First-principles data

Q: What does scalar-relativistic r2SCAN give for the Rb–Ta pair (neutral atoms, isolated) (lowest of the calculated electronic states)?
A: The highest occupied orbital eigenvalue ε$_{H}$ at 0.8 Å is -4.54 eV, the highest occupied orbital eigenvalue ε$_{H}$ at 0.9 Å is -4.45 eV, the highest occupied orbital eigenvalue ε$_{H}$ at 1 Å is -4.07 eV, the highest occupied orbital eigenvalue ε$_{H}$ at 1.1 Å is -4.75 eV, the highest occupied orbital eigenvalue ε$_{H}$ at 1.2 Å is -3.63 eV and the highest occupied orbital eigenvalue ε$_{H}$ at 1.3 Å is -3.98 eV.

Task: estimate the scalar-relativistic r2SCAN result for the N–Cr pair (neutral atoms, isolated) (lowest of the calculated electronic states).
Answer: highest occupied orbital eigenvalue ε$_{H}$ at 0.35 Å -2.89 eV, highest occupied orbital eigenvalue ε$_{H}$ at 0.4 Å -2.92 eV, highest occupied orbital eigenvalue ε$_{H}$ at 0.45 Å -2.93 eV, highest occupied orbital eigenvalue ε$_{H}$ at 0.5 Å -2.95 eV, highest occupied orbital eigenvalue ε$_{H}$ at 0.6 Å -3.07 eV and highest occupied orbital eigenvalue ε$_{H}$ at 0.7 Å -3.04 eV

Q: What does scalar-relativistic r2SCAN give for the Sr–Te pair (neutral atoms, isolated) (lowest of the calculated electronic states)?
A: The highest occupied orbital eigenvalue ε$_{H}$ at 0.3 Å is -3.49 eV, the highest occupied orbital eigenvalue ε$_{H}$ at 0.35 Å is -3.83 eV, the highest occupied orbital eigenvalue ε$_{H}$ at 0.4 Å is -3.61 eV, the highest occupied orbital eigenvalue ε$_{H}$ at 0.45 Å is -4.03 eV, the highest occupied orbital eigenvalue ε$_{H}$ at 0.5 Å is -4.60 eV and the highest occupied orbital eigenvalue ε$_{H}$ at 0.6 Å is -4.36 eV.

Q: What does scalar-relativistic r2SCAN give for a homonuclear pair of neutral bromine atoms in isolation (lowest of the calculated electronic states)?
A: The highest occupied orbital eigenvalue ε$_{H}$ at 1.3 Å is -4.62 eV, the highest occupied orbital eigenvalue ε$_{H}$ at 1.4 Å is -4.89 eV, the highest occupied orbital eigenvalue ε$_{H}$ at 1.5 Å is -5.17 eV, the highest occupied orbital eigenvalue ε$_{H}$ at 1.6 Å is -5.47 eV, the highest occupied orbital eigenvalue ε$_{H}$ at 1.8 Å is -6.05 eV and the highest occupied orbital eigenvalue ε$_{H}$ at 2 Å is -6.55 eV.

Q: What does scalar-relativistic r2SCAN give for an isolated pair of neutral Mn and Rh atoms (lowest electronic state found)?
A: The highest occupied orbital eigenvalue ε$_{H}$ at 0.6 Å is -3.65 eV, the highest occupied orbital eigenvalue ε$_{H}$ at 0.7 Å is -4.19 eV, the highest occupied orbital eigenvalue ε$_{H}$ at 0.8 Å is -4.28 eV, the highest occupied orbital eigenvalue ε$_{H}$ at 0.9 Å is -4.39 eV, the highest occupied orbital eigenvalue ε$_{H}$ at 1 Å is -3.47 eV and the highest occupied orbital eigenvalue ε$_{H}$ at 1.1 Å is -3.58 eV.

Q: What does scalar-relativistic r2SCAN give for the Y–Zr pair (neutral atoms, isolated) (lowest of the calculated electronic states)?
A: The highest occupied orbital eigenvalue ε$_{H}$ at 0.3 Å is -4.25 eV, the highest occupied orbital eigenvalue ε$_{H}$ at 0.35 Å is -1.02 eV, the highest occupied orbital eigenvalue ε$_{H}$ at 0.4 Å is -2.86 eV, the highest occupied orbital eigenvalue ε$_{H}$ at 0.45 Å is -5.07 eV, the highest occupied orbital eigenvalue ε$_{H}$ at 0.5 Å is -5.49 eV and the highest occupied orbital eigenvalue ε$_{H}$ at 0.6 Å is -4.92 eV.

Q: What does scalar-relativistic r2SCAN give for the P–Ti pair (neutral atoms, isolated) (lowest of the calculated electronic states)?
A: The highest occupied orbital eigenvalue ε$_{H}$ at 0.15 Å is -6.39 eV, the highest occupied orbital eigenvalue ε$_{H}$ at 0.2 Å is -5.73 eV, the highest occupied orbital eigenvalue ε$_{H}$ at 0.25 Å is -4.84 eV, the highest occupied orbital eigenvalue ε$_{H}$ at 0.3 Å is -3.69 eV, the highest occupied orbital eigenvalue ε$_{H}$ at 0.35 Å is -3.43 eV and the highest occupied orbital eigenvalue ε$_{H}$ at 0.4 Å is -2.66 eV.

Task: estimate the scalar-relativistic r2SCAN result for the B–Ba pair (neutral atoms, isolated) (lowest of the calculated electronic states).
Answer: highest occupied orbital eigenvalue ε$_{H}$ at 1 Å -3.68 eV, highest occupied orbital eigenvalue ε$_{H}$ at 1.1 Å -3.53 eV, highest occupied orbital eigenvalue ε$_{H}$ at 1.2 Å -3.43 eV, highest occupied orbital eigenvalue ε$_{H}$ at 1.3 Å -3.32 eV, highest occupied orbital eigenvalue ε$_{H}$ at 1.4 Å -3.79 eV and highest occupied orbital eigenvalue ε$_{H}$ at 1.5 Å -3.68 eV

Task: estimate the scalar-relativistic r2SCAN result for the V–Pd pair (neutral atoms, isolated) (lowest of the calculated electronic states).
Answer: highest occupied orbital eigenvalue ε$_{H}$ at 1.2 Å -3.43 eV, highest occupied orbital eigenvalue ε$_{H}$ at 1.3 Å -3.54 eV, highest occupied orbital eigenvalue ε$_{H}$ at 1.4 Å -3.61 eV, highest occupied orbital eigenvalue ε$_{H}$ at 1.5 Å -3.67 eV, highest occupied orbital eigenvalue ε$_{H}$ at 1.6 Å -3.67 eV and highest occupied orbital eigenvalue ε$_{H}$ at 1.8 Å -3.31 eV

Q: What does scalar-relativistic r2SCAN give for the Kr–Ir pair (neutral atoms, isolated) (lowest of the calculated electronic states)?
A: The highest occupied orbital eigenvalue ε$_{H}$ at 0.35 Å is -3.29 eV, the highest occupied orbital eigenvalue ε$_{H}$ at 0.4 Å is -4.08 eV, the highest occupied orbital eigenvalue ε$_{H}$ at 0.45 Å is -4.36 eV, the highest occupied orbital eigenvalue ε$_{H}$ at 0.5 Å is -3.98 eV, the highest occupied orbital eigenvalue ε$_{H}$ at 0.6 Å is -3.31 eV and the highest occupied orbital eigenvalue ε$_{H}$ at 0.7 Å is -3.20 eV.

Task: estimate the scalar-relativistic r2SCAN result for the F–Mn pair (neutral atoms, isolated) (lowest of the calculated electronic states).
Answer: highest occupied orbital eigenvalue ε$_{H}$ at 0.125 Å -6.10 eV, highest occupied orbital eigenvalue ε$_{H}$ at 0.15 Å -6.06 eV, highest occupied orbital eigenvalue ε$_{H}$ at 0.2 Å -4.57 eV, highest occupied orbital eigenvalue ε$_{H}$ at 0.25 Å -4.58 eV, highest occupied orbital eigenvalue ε$_{H}$ at 0.3 Å -4.94 eV and highest occupied orbital eigenvalue ε$_{H}$ at 0.35 Å -5.34 eV

Task: estimate the scalar-relativistic r2SCAN result for an isolated pair of neutral Ta and Tl atoms (lowest electronic state found).
Answer: highest occupied orbital eigenvalue ε$_{H}$ at 1.6 Å -3.79 eV, highest occupied orbital eigenvalue ε$_{H}$ at 1.8 Å -3.71 eV, highest occupied orbital eigenvalue ε$_{H}$ at 2 Å -3.80 eV, highest occupied orbital eigenvalue ε$_{H}$ at 2.2 Å -3.58 eV, highest occupied orbital eigenvalue ε$_{H}$ at 2.4 Å -3.45 eV and highest occupied orbital eigenvalue ε$_{H}$ at 2.6 Å -4.28 eV

Task: estimate the scalar-relativistic r2SCAN result for the Rh–Sb pair (neutral atoms, isolated) (lowest of the calculated electronic states).
Answer: highest occupied orbital eigenvalue ε$_{H}$ at 1.4 Å -4.18 eV, highest occupied orbital eigenvalue ε$_{H}$ at 1.5 Å -4.27 eV, highest occupied orbital eigenvalue ε$_{H}$ at 1.6 Å -4.45 eV, highest occupied orbital eigenvalue ε$_{H}$ at 1.8 Å -4.57 eV, highest occupied orbital eigenvalue ε$_{H}$ at 2 Å -4.57 eV and highest occupied orbital eigenvalue ε$_{H}$ at 2.2 Å -4.57 eV

Task: estimate the scalar-relativistic r2SCAN result for the Ni–Sb pair (neutral atoms, isolated) (lowest of the calculated electronic states).
Answer: highest occupied orbital eigenvalue ε$_{H}$ at 0.3 Å -2.43 eV, highest occupied orbital eigenvalue ε$_{H}$ at 0.35 Å -4.67 eV, highest occupied orbital eigenvalue ε$_{H}$ at 0.4 Å -4.71 eV, highest occupied orbital eigenvalue ε$_{H}$ at 0.45 Å -7.21 eV, highest occupied orbital eigenvalue ε$_{H}$ at 0.5 Å -5.87 eV and highest occupied orbital eigenvalue ε$_{H}$ at 0.6 Å -5.34 eV

Q: What does scalar-relativistic r2SCAN give for an isolated pair of neutral O and K atoms (lowest electronic state found)?
A: The highest occupied orbital eigenvalue ε$_{H}$ at 0.8 Å is -2.23 eV, the highest occupied orbital eigenvalue ε$_{H}$ at 0.9 Å is -2.14 eV, the highest occupied orbital eigenvalue ε$_{H}$ at 1 Å is -2.11 eV, the highest occupied orbital eigenvalue ε$_{H}$ at 1.1 Å is -2.18 eV, the highest occupied orbital eigenvalue ε$_{H}$ at 1.2 Å is -2.48 eV and the highest occupied orbital eigenvalue ε$_{H}$ at 1.3 Å is -3.02 eV.

Q: What does scalar-relativistic r2SCAN give for the Y–W pair (neutral atoms, isolated) (lowest of the calculated electronic states)?
A: The highest occupied orbital eigenvalue ε$_{H}$ at 0.8 Å is -4.75 eV, the highest occupied orbital eigenvalue ε$_{H}$ at 0.9 Å is -5.65 eV, the highest occupied orbital eigenvalue ε$_{H}$ at 1 Å is -4.84 eV, the highest occupied orbital eigenvalue ε$_{H}$ at 1.1 Å is -4.53 eV, the highest occupied orbital eigenvalue ε$_{H}$ at 1.2 Å is -4.37 eV and the highest occupied orbital eigenvalue ε$_{H}$ at 1.3 Å is -4.34 eV.

Task: estimate the scalar-relativistic r2SCAN result for the Ca–Cd pair (neutral atoms, isolated) (lowest of the calculated electronic states).
Answer: highest occupied orbital eigenvalue ε$_{H}$ at 0.6 Å -3.21 eV, highest occupied orbital eigenvalue ε$_{H}$ at 0.7 Å -3.61 eV, highest occupied orbital eigenvalue ε$_{H}$ at 0.8 Å -3.68 eV, highest occupied orbital eigenvalue ε$_{H}$ at 0.9 Å -3.79 eV, highest occupied orbital eigenvalue ε$_{H}$ at 1 Å -3.83 eV and highest occupied orbital eigenvalue ε$_{H}$ at 1.1 Å -3.77 eV

Task: estimate the scalar-relativistic r2SCAN result for the Ga–Te pair (neutral atoms, isolated) (lowest of the calculated electronic states).
Answer: highest occupied orbital eigenvalue ε$_{H}$ at 1.4 Å -4.45 eV, highest occupied orbital eigenvalue ε$_{H}$ at 1.5 Å -4.81 eV, highest occupied orbital eigenvalue ε$_{H}$ at 1.6 Å -5.13 eV, highest occupied orbital eigenvalue ε$_{H}$ at 1.8 Å -5.65 eV, highest occupied orbital eigenvalue ε$_{H}$ at 2 Å -6.04 eV and highest occupied orbital eigenvalue ε$_{H}$ at 2.2 Å -6.08 eV

Task: estimate the scalar-relativistic r2SCAN result for the V–As pair (neutral atoms, isolated) (lowest of the calculated electronic states).
Answer: highest occupied orbital eigenvalue ε$_{H}$ at 0.25 Å -5.42 eV, highest occupied orbital eigenvalue ε$_{H}$ at 0.3 Å -4.96 eV, highest occupied orbital eigenvalue ε$_{H}$ at 0.35 Å -4.80 eV, highest occupied orbital eigenvalue ε$_{H}$ at 0.4 Å -5.81 eV, highest occupied orbital eigenvalue ε$_{H}$ at 0.45 Å -5.28 eV and highest occupied orbital eigenvalue ε$_{H}$ at 0.5 Å -4.94 eV

Task: estimate the scalar-relativistic r2SCAN result for the Se–Sn pair (neutral atoms, isolated) (lowest of the calculated electronic states).
Answer: highest occupied orbital eigenvalue ε$_{H}$ at 1.3 Å -4.35 eV, highest occupied orbital eigenvalue ε$_{H}$ at 1.4 Å -4.69 eV, highest occupied orbital eigenvalue ε$_{H}$ at 1.5 Å -5.02 eV, highest occupied orbital eigenvalue ε$_{H}$ at 1.6 Å -5.33 eV, highest occupied orbital eigenvalue ε$_{H}$ at 1.8 Å -5.86 eV and highest occupied orbital eigenvalue ε$_{H}$ at 2 Å -6.25 eV

Task: estimate the scalar-relativistic r2SCAN result for the Na–Si pair (neutral atoms, isolated) (lowest of the calculated electronic states).
Answer: highest occupied orbital eigenvalue ε$_{H}$ at 0.8 Å -4.30 eV, highest occupied orbital eigenvalue ε$_{H}$ at 0.9 Å -4.27 eV, highest occupied orbital eigenvalue ε$_{H}$ at 1 Å -4.20 eV, highest occupied orbital eigenvalue ε$_{H}$ at 1.1 Å -4.11 eV, highest occupied orbital eigenvalue ε$_{H}$ at 1.2 Å -4.03 eV and highest occupied orbital eigenvalue ε$_{H}$ at 1.3 Å -3.97 eV

Q: What does scalar-relativistic r2SCAN give for an isolated pair of neutral Ge and Cs atoms (lowest electronic state found)?
A: The highest occupied orbital eigenvalue ε$_{H}$ at 2.2 Å is -2.76 eV, the highest occupied orbital eigenvalue ε$_{H}$ at 2.4 Å is -2.64 eV, the highest occupied orbital eigenvalue ε$_{H}$ at 2.6 Å is -2.93 eV and the highest occupied orbital eigenvalue ε$_{H}$ at 2.8 Å is -3.09 eV.

Task: estimate the scalar-relativistic r2SCAN result for the Tl–Bi pair (neutral atoms, isolated) (lowest of the calculated electronic states).
Answer: highest occupied orbital eigenvalue ε$_{H}$ at 1.6 Å -5.80 eV, highest occupied orbital eigenvalue ε$_{H}$ at 1.8 Å -5.49 eV, highest occupied orbital eigenvalue ε$_{H}$ at 2 Å -5.24 eV, highest occupied orbital eigenvalue ε$_{H}$ at 2.2 Å -4.93 eV, highest occupied orbital eigenvalue ε$_{H}$ at 2.4 Å -4.64 eV and highest occupied orbital eigenvalue ε$_{H}$ at 2.6 Å -4.39 eV

Task: estimate the scalar-relativistic r2SCAN result for an isolated pair of neutral Ne and Mg atoms (lowest electronic state found).
Answer: highest occupied orbital eigenvalue ε$_{H}$ at 0.1 Å -2.06 eV, highest occupied orbital eigenvalue ε$_{H}$ at 0.125 Å -1.89 eV, highest occupied orbital eigenvalue ε$_{H}$ at 0.15 Å -3.53 eV, highest occupied orbital eigenvalue ε$_{H}$ at 0.2 Å -8.68 eV, highest occupied orbital eigenvalue ε$_{H}$ at 0.25 Å -7.72 eV and highest occupied orbital eigenvalue ε$_{H}$ at 0.3 Å -6.37 eV

Q: What does scalar-relativistic r2SCAN give for the Zr–In pair (neutral atoms, isolated) (lowest of the calculated electronic states)?
A: The highest occupied orbital eigenvalue ε$_{H}$ at 2.2 Å is -3.81 eV, the highest occupied orbital eigenvalue ε$_{H}$ at 2.4 Å is -3.79 eV and the highest occupied orbital eigenvalue ε$_{H}$ at 2.6 Å is -3.73 eV.

Q: What does scalar-relativistic r2SCAN give for the Ba–Lu pair (neutral atoms, isolated) (lowest of the calculated electronic states)?
A: The highest occupied orbital eigenvalue ε$_{H}$ at 0.9 Å is -3.13 eV, the highest occupied orbital eigenvalue ε$_{H}$ at 1 Å is -3.05 eV, the highest occupied orbital eigenvalue ε$_{H}$ at 1.1 Å is -3.01 eV, the highest occupied orbital eigenvalue ε$_{H}$ at 1.2 Å is -3.13 eV, the highest occupied orbital eigenvalue ε$_{H}$ at 1.3 Å is -3.61 eV and the highest occupied orbital eigenvalue ε$_{H}$ at 1.4 Å is -3.35 eV.

Q: What does scalar-relativistic r2SCAN give for the He–Au pair (neutral atoms, isolated) (lowest of the calculated electronic states)?
A: The highest occupied orbital eigenvalue ε$_{H}$ at 1.4 Å is -5.15 eV, the highest occupied orbital eigenvalue ε$_{H}$ at 1.5 Å is -5.34 eV, the highest occupied orbital eigenvalue ε$_{H}$ at 1.6 Å is -5.49 eV, the highest occupied orbital eigenvalue ε$_{H}$ at 1.8 Å is -5.73 eV, the highest occupied orbital eigenvalue ε$_{H}$ at 2 Å is -5.89 eV and the highest occupied orbital eigenvalue ε$_{H}$ at 2.2 Å is -6.03 eV.

Task: estimate the scalar-relativistic r2SCAN result for the Mg–I pair (neutral atoms, isolated) (lowest of the calculated electronic states).
Answer: highest occupied orbital eigenvalue ε$_{H}$ at 0.5 Å -2.58 eV, highest occupied orbital eigenvalue ε$_{H}$ at 0.6 Å -3.26 eV, highest occupied orbital eigenvalue ε$_{H}$ at 0.7 Å -2.46 eV, highest occupied orbital eigenvalue ε$_{H}$ at 0.8 Å -2.52 eV, highest occupied orbital eigenvalue ε$_{H}$ at 0.9 Å -2.73 eV and highest occupied orbital eigenvalue ε$_{H}$ at 1 Å -2.85 eV

Task: estimate the scalar-relativistic r2SCAN result for the Mo–Ba pair (neutral atoms, isolated) (lowest of the calculated electronic states).
Answer: highest occupied orbital eigenvalue ε$_{H}$ at 0.35 Å -2.57 eV, highest occupied orbital eigenvalue ε$_{H}$ at 0.4 Å -3.28 eV, highest occupied orbital eigenvalue ε$_{H}$ at 0.45 Å -3.40 eV, highest occupied orbital eigenvalue ε$_{H}$ at 0.5 Å -4.78 eV, highest occupied orbital eigenvalue ε$_{H}$ at 0.6 Å -3.86 eV and highest occupied orbital eigenvalue ε$_{H}$ at 0.7 Å -3.52 eV

Q: What does scalar-relativistic r2SCAN give for the Sr–Tl pair (neutral atoms, isolated) (lowest of the calculated electronic states)?
A: The highest occupied orbital eigenvalue ε$_{H}$ at 0.35 Å is -3.70 eV, the highest occupied orbital eigenvalue ε$_{H}$ at 0.4 Å is -1.79 eV, the highest occupied orbital eigenvalue ε$_{H}$ at 0.45 Å is -3.10 eV, the highest occupied orbital eigenvalue ε$_{H}$ at 0.5 Å is -3.62 eV, the highest occupied orbital eigenvalue ε$_{H}$ at 0.6 Å is -2.75 eV and the highest occupied orbital eigenvalue ε$_{H}$ at 0.7 Å is -3.32 eV.

Q: What does scalar-relativistic r2SCAN give for an isolated pair of neutral H and Nb atoms (lowest electronic state found)?
A: The highest occupied orbital eigenvalue ε$_{H}$ at 1.2 Å is -4.12 eV, the highest occupied orbital eigenvalue ε$_{H}$ at 1.3 Å is -4.15 eV and the highest occupied orbital eigenvalue ε$_{H}$ at 1.4 Å is -4.20 eV.

Q: What does scalar-relativistic r2SCAN give for the Sb–Ba pair (neutral atoms, isolated) (lowest of the calculated electronic states)?
A: The highest occupied orbital eigenvalue ε$_{H}$ at 0.8 Å is -3.49 eV, the highest occupied orbital eigenvalue ε$_{H}$ at 0.9 Å is -3.66 eV, the highest occupied orbital eigenvalue ε$_{H}$ at 1 Å is -3.03 eV, the highest occupied orbital eigenvalue ε$_{H}$ at 1.1 Å is -2.32 eV, the highest occupied orbital eigenvalue ε$_{H}$ at 1.2 Å is -2.60 eV and the highest occupied orbital eigenvalue ε$_{H}$ at 1.3 Å is -2.56 eV.